When a Si vacancy near the interface of pseudomorphic Ge on Si(001) (7.5 Å into the Si from interface 1, at a site bonded to 4 Si) is calculated with HSE06 (remark: one site in one model; one charge is only metastable; this method missed its lab check), the defect level (0/-1) above E$_{V}$ of germanium is -0.21 eV, the energy from the 0/-1 defect level up to the conduction band minimum of germanium is 0.66 eV, the defect level (0/-1) above E$_{V}$ of silicon is 0.75 eV, the energy from the 0/-1 defect level up to the conduction band minimum of silicon is 0.37 eV, the defect level (-1/-2) above E$_{V}$ of germanium is -0.10 eV and the energy from the -1/-2 defect level up to the conduction band minimum of germanium is 0.55 eV.
When an O vacancy with added 2 H near the interface of Al2O3 on Ge(001) (0.4 Å into the amorphous Al2O3 from interface 1, the upper (001) face of Ge against Al2O3) is calculated with HSE06 (remark: one site in one model; the passivant doesn't stay bonded at the defect; includes a wider rearrangement of the stack; its rebonding leaves an atom further out short of a bond; this method missed its lab check), the defect level (+2/0) above E$_{V}$ of germanium is 0.03 eV.
We ran HISS on an interstitial H atom near the interface of a GeO$_{2}$ layer on Ge(001) (0.1 Å into the Ge from interface 2, bonded to 1 O at charge +1, bonded to 1 O at charge -1) (remark: one site in one model; one charge is only metastable; the H stays a proton, with its electrons on the stack's own atoms; the same calculation in HSE06 missed its lab check) and found that its defect level (+1/0) above E$_{V}$ of germanium is 1.08 eV.
We ran HSE06 on a single Ge vacancy in the near-interface region of HfO$_{2}$ on (001)-oriented Ge (3.2 Å into the Ge from interface 1, the upper (001) face of Ge against HfO2, at a site bonded to 4 Ge) (remark: one site in one model; includes a wider rearrangement of the stack; an unsure charge correction; this method missed its lab check) and found that its defect level (+2/+1) above E$_{V}$ of germanium is 0.55 eV, its energy from the +2/+1 defect level up to the conduction band minimum of germanium is 0.11 eV, its (+2/+1) charge transition level above the VBM of amorphous HfO$_{2}$ is 2.40 eV and its trap level (+2/+1) below E$_{C}$ of a-HfO$_{2}$ is 3.15 eV.
We ran HSE06 on a single Ge vacancy in the near-interface region of SiO$_{2}$ on (001)-oriented Ge (0.8 Å into the Ge from interface 1, at a site bonded to 2 Ge + 2 O) (remark: one site in one model; the defect moves or rebonds away from this site; includes a wider rearrangement of the stack; the carrier is trapped on other atoms nearby; not converged with the cell's size; this method missed its lab check) and found that its defect level (-1/-3) above E$_{V}$ of germanium is 0.57 eV, its energy from the -1/-3 defect level up to the conduction band minimum of germanium is 0.10 eV, its (-1/-3) charge transition level above the VBM of amorphous SiO$_{2}$ is 3.95 eV and its trap level (-1/-3) below E$_{C}$ of a-SiO$_{2}$ is 3.52 eV.